| compound | space group | case | method | electronic density of states near the Fermi level (within about 0.4 eV) [states/eV per atom] |
|---|---|---|---|---|
| RuB2 | Pmmn | Ga substituting for B, 1 in 16 | PBEsol | 0.270 |